Relaxed structures from a DFT study of CH3 adsorbed on Mo(110) precovered with 2.3 acac per nm²

They can include metastable forms and reference structures, such as a clean host or a free molecule. Learned potentials proposed many of the starting structures, and made any amorphous part.

A slab (C21H31Mo100O8), relaxed in rev-vdW-DF2 with the first 50 atoms held:
160
Lattice="13.6343 0 0 -4.5448 12.8545 0 0 0 25" pbc="T T F"
Mo 0 0 6
Mo 2.727 0 6
Mo 5.454 0 6
Mo 8.181 0 6
Mo 10.907 0 6
Mo -0.909 2.571 6
Mo 1.818 2.571 6
Mo 4.545 2.571 6
Mo 7.272 2.571 6
Mo 9.998 2.571 6
Mo -1.818 5.142 6
Mo 0.909 5.142 6
Mo 3.636 5.142 6
Mo 6.363 5.142 6
Mo 9.089 5.142 6
Mo -2.727 7.713 6
Mo 0 7.713 6
Mo 2.727 7.713 6
Mo 5.454 7.713 6
Mo 8.181 7.713 6
Mo -3.636 10.284 6
Mo -0.909 10.284 6
Mo 1.818 10.284 6
Mo 4.545 10.284 6
Mo 7.272 10.284 6
Mo 0.909 1.286 8.226
Mo 3.636 1.286 8.226
Mo 6.363 1.286 8.226
Mo 9.089 1.286 8.226
Mo 11.816 1.286 8.226
Mo 0 3.856 8.226
Mo 2.727 3.856 8.226
Mo 5.454 3.856 8.226
Mo 8.181 3.856 8.226
Mo 10.907 3.856 8.226
Mo -0.909 6.427 8.226
Mo 1.818 6.427 8.226
Mo 4.545 6.427 8.226
Mo 7.272 6.427 8.226
Mo 9.999 6.427 8.226
Mo -1.818 8.998 8.226
Mo 0.909 8.998 8.226
Mo 3.636 8.998 8.226
Mo 6.363 8.998 8.226
Mo 9.089 8.998 8.226
Mo -2.727 11.569 8.226
Mo 0 11.569 8.226
Mo 2.727 11.569 8.226
Mo 5.454 11.569 8.226
Mo 8.181 11.569 8.226
Mo 13.626 0.004 10.421
Mo 10.032 2.6 10.424
Mo 3.663 5.144 10.443
Mo 6.382 5.136 10.431
Mo 0.923 5.16 10.415
Mo 5.437 7.695 10.449
Mo -3.631 10.324 10.43
Mo 1.841 10.29 10.438
Mo 0.919 12.831 10.406
Mo 6.354 12.837 10.446
Mo 2.729 0.019 10.453
Mo 8.163 0.002 10.477
Mo -0.908 2.574 10.479
Mo 1.798 2.595 10.471
Mo 4.55 2.583 10.461
Mo 7.271 2.56 10.484
Mo 9.127 5.139 10.461
Mo -1.789 5.159 10.479
Mo -0.018 7.715 10.501
Mo 2.716 7.727 10.457
Mo 8.186 7.705 10.471
Mo 10.893 7.703 10.479
Mo -0.914 10.259 10.483
Mo 4.547 10.276 10.459
Mo 7.267 10.272 10.469
Mo 3.65 1.254 12.532
Mo 0.824 1.185 12.649
Mo 9.126 1.268 12.615
Mo 11.801 1.268 12.61
Mo 8.129 3.74 12.62
Mo 2.698 3.821 12.626
Mo 4.612 6.349 12.594
Mo 1.894 6.43 12.576
Mo 7.228 6.435 12.599
Mo 9.09 8.97 12.636
Mo -2.778 11.535 12.642
Mo -0.043 11.531 12.597
Mo 8.161 11.534 12.63
Mo 5.426 11.551 12.586
Mo 6.201 1.189 12.669
Mo 5.454 3.81 12.692
Mo 0.029 3.943 12.698
Mo 10.908 3.853 12.657
Mo 9.941 6.305 12.693
Mo -0.828 6.501 12.661
Mo 6.309 8.913 12.661
Mo 3.561 8.961 12.654
Mo -1.895 9.052 12.655
Mo 2.805 11.559 12.659
Mo 0.962 9.064 12.75
O 2.349 2.156 14.027
O -0.73 8.129 14.126
O 6.724 10.651 14.07
O 7.076 0.135 14.292
O 5.797 2.571 14.342
O 11.37 2.593 14.321
O 8.614 6.433 14.331
C 3.402 7.193 14.322
O -2.231 10.447 14.36
C 0.111 2.61 14.459
C 1.466 3.198 14.523
C 7.901 8.694 14.472
C 8.008 10.166 14.535
C 8.262 0.821 14.624
C 8.235 2.299 14.589
C 7.038 3.192 14.602
C -1.132 3.367 14.637
C 9.016 7.749 14.625
C -1.035 11.135 14.628
H 0.059 1.503 14.718
H 2.437 6.757 14.7
H 3.434 8.239 14.742
C 0.196 10.322 14.663
H 6.885 8.279 14.751
C 0.298 8.853 14.792
H 4.207 6.633 14.863
H 9.066 2.715 15.172
H 0.999 10.811 15.23
H 4.652 11.942 15.515
H -2.038 12.837 15.511
H 3.082 4.147 15.601
H 6.13 4.852 15.639
H 8.351 11.993 15.629
C 9.038 0.156 15.736
H 11.271 4.763 15.7
H 10.78 7.078 15.661
C -1.187 12.172 15.72
C 2.038 3.836 15.77
C 6.953 4.135 15.783
C -1.39 4.264 15.824
C 9.971 7.812 15.792
C 8.472 10.907 15.768
H -0.28 12.79 15.797
H 10.018 0.635 15.867
H 7.883 4.707 15.898
H -0.623 5.043 15.922
H 10.434 8.802 15.877
H 0.868 7.144 15.969
H 9.535 10.711 15.954
H 1.458 4.724 16.052
C 0.725 8.229 16.085
H 1.664 8.672 16.444
H 2.021 3.12 16.612
H 7.881 10.596 16.648
H 8.475 0.233 16.686
H 6.761 3.558 16.707
H 9.437 7.579 16.733
H -1.36 11.675 16.695
H 12.216 3.672 16.759
H -0.049 8.39 16.859

A slab (C21H31Mo100O8), relaxed in rev-vdW-DF2 with the first 50 atoms held:
160
Lattice="13.6343 0 0 -4.5448 12.8545 0 0 0 25" pbc="T T F"
Mo 0 0 6
Mo 2.727 0 6
Mo 5.454 0 6
Mo 8.181 0 6
Mo 10.907 0 6
Mo -0.909 2.571 6
Mo 1.818 2.571 6
Mo 4.545 2.571 6
Mo 7.272 2.571 6
Mo 9.998 2.571 6
Mo -1.818 5.142 6
Mo 0.909 5.142 6
Mo 3.636 5.142 6
Mo 6.363 5.142 6
Mo 9.089 5.142 6
Mo -2.727 7.713 6
Mo 0 7.713 6
Mo 2.727 7.713 6
Mo 5.454 7.713 6
Mo 8.181 7.713 6
Mo -3.636 10.284 6
Mo -0.909 10.284 6
Mo 1.818 10.284 6
Mo 4.545 10.284 6
Mo 7.272 10.284 6
Mo 0.909 1.286 8.226
Mo 3.636 1.286 8.226
Mo 6.363 1.286 8.226
Mo 9.089 1.286 8.226
Mo 11.816 1.286 8.226
Mo 0 3.856 8.226
Mo 2.727 3.856 8.226
Mo 5.454 3.856 8.226
Mo 8.181 3.856 8.226
Mo 10.907 3.856 8.226
Mo -0.909 6.427 8.226
Mo 1.818 6.427 8.226
Mo 4.545 6.427 8.226
Mo 7.272 6.427 8.226
Mo 9.999 6.427 8.226
Mo -1.818 8.998 8.226
Mo 0.909 8.998 8.226
Mo 3.636 8.998 8.226
Mo 6.363 8.998 8.226
Mo 9.089 8.998 8.226
Mo -2.727 11.569 8.226
Mo 0 11.569 8.226
Mo 2.727 11.569 8.226
Mo 5.454 11.569 8.226
Mo 8.181 11.569 8.226
Mo 13.626 0.004 10.421
Mo 10.032 2.6 10.424
Mo 3.663 5.144 10.443
Mo 6.382 5.136 10.431
Mo 0.923 5.16 10.415
Mo 5.438 7.695 10.449
Mo -3.631 10.324 10.429
Mo 1.84 10.29 10.439
Mo 0.919 12.83 10.405
Mo 6.354 12.837 10.446
Mo 2.729 0.019 10.454
Mo 8.162 0.002 10.477
Mo -0.908 2.574 10.479
Mo 1.798 2.595 10.471
Mo 4.55 2.583 10.461
Mo 7.271 2.56 10.484
Mo 9.127 5.139 10.46
Mo -1.789 5.16 10.479
Mo -0.018 7.714 10.501
Mo 2.716 7.727 10.457
Mo 8.186 7.705 10.471
Mo 10.893 7.704 10.479
Mo -0.914 10.258 10.483
Mo 4.548 10.275 10.459
Mo 7.267 10.272 10.469
Mo 3.649 1.253 12.532
Mo 0.824 1.186 12.648
Mo 9.126 1.268 12.614
Mo 11.802 1.268 12.609
Mo 8.129 3.74 12.62
Mo 2.699 3.82 12.626
Mo 4.613 6.349 12.593
Mo 1.896 6.43 12.576
Mo 7.23 6.434 12.599
Mo 9.091 8.972 12.637
Mo -2.779 11.535 12.641
Mo -0.043 11.532 12.597
Mo 8.161 11.534 12.631
Mo 5.426 11.551 12.586
Mo 6.201 1.189 12.669
Mo 5.453 3.81 12.691
Mo 0.03 3.944 12.698
Mo 10.908 3.853 12.657
Mo 9.942 6.305 12.693
Mo -0.828 6.501 12.661
Mo 6.309 8.914 12.66
Mo 3.562 8.961 12.654
Mo -1.895 9.053 12.656
Mo 2.805 11.558 12.66
Mo 0.962 9.064 12.752
O 2.349 2.157 14.028
O -0.728 8.132 14.124
O 6.725 10.652 14.07
O 7.076 0.136 14.291
O 5.799 2.572 14.341
O 11.37 2.592 14.321
O 8.615 6.434 14.332
C 3.405 7.191 14.321
O -2.229 10.45 14.36
C 0.111 2.611 14.459
C 1.466 3.2 14.524
C 7.901 8.694 14.473
C 8.008 10.167 14.536
C 8.262 0.822 14.624
C 8.236 2.3 14.59
C 7.04 3.193 14.603
C -1.133 3.366 14.637
C 9.016 7.749 14.626
C -1.034 11.138 14.628
H 0.059 1.504 14.717
H 2.441 6.755 14.7
H 3.437 8.238 14.74
H 6.883 8.28 14.749
C 0.196 10.325 14.663
C 0.298 8.856 14.793
H 4.211 6.633 14.863
H 9.068 2.716 15.171
H 1 10.813 15.23
H 4.649 11.942 15.517
H -2.038 12.84 15.508
H 3.08 4.151 15.601
H 6.135 4.857 15.636
H 8.348 11.992 15.634
C 9.037 0.155 15.737
H 11.266 4.761 15.7
H 10.777 7.075 15.662
C -1.187 12.175 15.719
C 2.038 3.837 15.771
C 6.953 4.135 15.784
C -1.393 4.264 15.824
C 9.972 7.814 15.792
C 8.471 10.907 15.77
H -0.28 12.794 15.797
H 10.018 0.633 15.868
H 7.886 4.704 15.903
H -0.629 5.045 15.92
H 10.44 8.803 15.871
H 0.868 7.147 15.969
H 9.535 10.713 15.955
H 1.456 4.723 16.055
C 0.725 8.232 16.086
H 1.665 8.675 16.444
H 2.023 3.119 16.612
H 8.473 0.234 16.686
H 6.755 3.559 16.706
H 9.438 7.588 16.735
H 7.881 10.592 16.651
H -1.361 11.679 16.694
H 12.215 3.674 16.759
H -0.048 8.392 16.86

A slab (C21H31Mo100O8), relaxed in rev-vdW-DF2 with the first 50 atoms held:
160
Lattice="13.6343 0 0 -4.5448 12.8545 0 0 0 25" pbc="T T F"
Mo 0 0 6
Mo 2.727 0 6
Mo 5.454 0 6
Mo 8.181 0 6
Mo 10.907 0 6
Mo -0.909 2.571 6
Mo 1.818 2.571 6
Mo 4.545 2.571 6
Mo 7.272 2.571 6
Mo 9.998 2.571 6
Mo -1.818 5.142 6
Mo 0.909 5.142 6
Mo 3.636 5.142 6
Mo 6.363 5.142 6
Mo 9.089 5.142 6
Mo -2.727 7.713 6
Mo 0 7.713 6
Mo 2.727 7.713 6
Mo 5.454 7.713 6
Mo 8.181 7.713 6
Mo -3.636 10.284 6
Mo -0.909 10.284 6
Mo 1.818 10.284 6
Mo 4.545 10.284 6
Mo 7.272 10.284 6
Mo 0.909 1.286 8.226
Mo 3.636 1.286 8.226
Mo 6.363 1.286 8.226
Mo 9.089 1.286 8.226
Mo 11.816 1.286 8.226
Mo 0 3.856 8.226
Mo 2.727 3.856 8.226
Mo 5.454 3.856 8.226
Mo 8.181 3.856 8.226
Mo 10.907 3.856 8.226
Mo -0.909 6.427 8.226
Mo 1.818 6.427 8.226
Mo 4.545 6.427 8.226
Mo 7.272 6.427 8.226
Mo 9.999 6.427 8.226
Mo -1.818 8.998 8.226
Mo 0.909 8.998 8.226
Mo 3.636 8.998 8.226
Mo 6.363 8.998 8.226
Mo 9.089 8.998 8.226
Mo -2.727 11.569 8.226
Mo 0 11.569 8.226
Mo 2.727 11.569 8.226
Mo 5.454 11.569 8.226
Mo 8.181 11.569 8.226
Mo 2.736 0.018 10.445
Mo 13.618 0.01 10.418
Mo 10.026 2.592 10.422
Mo 3.641 5.147 10.436
Mo 9.106 5.15 10.443
Mo 0.918 5.156 10.415
Mo 5.441 7.689 10.447
Mo -3.628 10.325 10.419
Mo 1.845 10.291 10.436
Mo 0.927 12.834 10.401
Mo 6.344 12.845 10.45
Mo 8.167 0.009 10.485
Mo -0.894 2.556 10.476
Mo 1.794 2.575 10.478
Mo 4.539 2.586 10.471
Mo 7.277 2.551 10.503
Mo 6.378 5.115 10.456
Mo -1.812 5.15 10.458
Mo -0.012 7.709 10.487
Mo 2.718 7.725 10.461
Mo 8.181 7.703 10.472
Mo 10.897 7.709 10.471
Mo -0.9 10.257 10.479
Mo 4.55 10.278 10.462
Mo 7.266 10.274 10.465
Mo 3.659 1.232 12.557
Mo 11.834 1.352 12.638
Mo 5.395 3.823 12.643
Mo 10.88 3.905 12.564
Mo -0.037 3.998 12.648
Mo 1.916 6.418 12.586
Mo 4.608 6.369 12.601
Mo 7.233 6.433 12.608
Mo 9.094 8.974 12.629
Mo -1.884 9.052 12.639
Mo -2.789 11.546 12.597
Mo 8.177 11.518 12.601
Mo -0.014 11.559 12.6
Mo 5.445 11.572 12.598
Mo 0.879 1.154 12.698
Mo 6.226 1.213 12.696
Mo 9.217 1.274 12.669
Mo 2.694 3.842 12.722
Mo 8.19 3.755 12.668
Mo 9.941 6.338 12.689
Mo -0.834 6.474 12.662
Mo 6.315 8.911 12.661
Mo 3.575 8.962 12.652
Mo 0.972 9.067 12.742
Mo 2.816 11.568 12.659
O 2.342 1.801 14.097
O -0.719 8.124 14.102
O 6.728 10.662 14.066
O 7.141 0.153 14.286
O -0.42 1.675 14.308
O 6.023 2.676 14.278
O 8.624 6.456 14.334
C 3.422 7.195 14.344
O -2.189 10.461 14.309
C 7.915 8.716 14.476
C 8.02 10.19 14.517
C 9.028 7.769 14.627
C -0.993 11.134 14.621
C 8.348 0.78 14.672
C 8.376 2.241 14.728
C -0.317 3.035 14.672
C 7.28 3.218 14.657
H 2.453 6.757 14.71
H 3.432 8.249 14.745
C 0.229 10.305 14.651
C 2.325 3.06 14.755
C 0.988 3.633 14.835
H 6.899 8.306 14.76
C 0.311 8.835 14.78
H 4.221 6.657 14.909
H 11.224 3.26 15.19
H 1.034 10.779 15.226
H 9.217 2.604 15.326
H 0.959 4.568 15.404
H 4.656 11.814 15.476
H 8.442 12.047 15.546
C 12.222 3.463 15.623
H 6.412 4.953 15.601
H -2.019 12.775 15.592
H 4.232 2.76 15.713
H 10.776 7.065 15.661
C 8.515 10.961 15.718
C 9.079 0.018 15.754
C 7.15 4.167 15.826
H -1.35 4.538 15.843
C 9.991 7.827 15.789
C -1.166 12.106 15.768
H 10.077 0.443 15.929
H 10.482 8.806 15.855
H 9.569 10.726 15.909
H -0.263 12.722 15.891
C 3.23 3.137 15.955
H 8.109 4.659 16.036
H 0.848 7.117 15.96
C 0.717 8.204 16.076
H 3.329 4.185 16.281
H 1.656 8.636 16.447
H 12.297 2.895 16.571
H 7.914 10.702 16.61
H 8.504 0.063 16.7
H 6.821 3.618 16.727
H 9.456 7.623 16.736
H -1.343 11.548 16.708
H 2.813 2.554 16.798
H -0.065 8.371 16.841
